DFT results

transition-state theory on ωB97M-V//r2SCAN+rVV10 gives the reaction C3H9OSi* + H* → C3H10OSi at a full inhibitor layer of (dimethylamino)trimethylsilane (bound by SiMe3(NMe2) + H* → SiC3H9* + C2H7N; 3.4 per nm²) on a-InGaZnO₄ with a surface OH coverage of 6.9 per nm² (1.16 nm² cell) (remark: r2SCAN+rVV10 missed its lab check on layers' densities and losses; one patch of a glass that a learned potential made; the saddle may be that of another motion; the slab has a lower form) an Arrhenius activation energy for the forward reaction (250 °C) of 1.59 eV, a log10 of the forward rate constant in s⁻¹ at 250 °C of -1.9 and a lg(k_rev/s⁻¹), T = 250 °C of 10.7.
HSE06 gives the (C_{O} + Ga_{Si}) complex in quartz (O₂Si) (P3₂21) (charge 0, spin 1/2, about C1 symmetry, nucleus: O with 2 Si at 1.60 to 1.61 Å, 2.86 Å from the atom with the most spin) an isotropic hyperfine parameter a for ¹⁷O of -10.4 MHz, an anisotropic ¹⁷O hyperfine coupling constant b (A∥ = a + 2b) of -2.15 MHz, a ¹⁷O CQ of -5.44 MHz, an EFG asymmetry parameter η of 0.09, a spin density integrated over the atom's Voronoi cell of 0.015 electrons and a s-projected spin magnetization within the atom's PAW sphere of 0.001 electrons.